DFT results

When Nb2O10SbV in Pm is calculated with PBE, the V/N is 13.5 A^3/atom.

We ran vdW-DF-cx on In2SSe in P-6m2 (+3% biaxial strain in the (0001) plane) and found that its V/N is 29.2 A^3/atom.

When ClMg2P in P-6m2 is calculated with PBEsol, the V/N is 22.4 A^3/atom.

When CoAg3 in R-3m is calculated with PBE, the V/N is 16.2 A^3/atom.

When Al2As3Ga in P3m1 (+2% biaxial strain in the (11-20) plane) is calculated with PBEsol, the V/N is 23.6 A^3/atom.

When AgCuTa2O6 in R32 (+0.5% uniaxial strain along [0001]) is calculated with PBEsol, the V/N is 11.5 A^3/atom.

We ran optB88-vdW on Se4WZr in P-6m2 and found that its V/N is 23.6 A^3/atom.

We ran CHGNet 0.3.0 (machine-learned potential) on MoW in Cmmm (+4.5% biaxial strain in the (010) plane) and found that its V/N is 16.5 A^3/atom.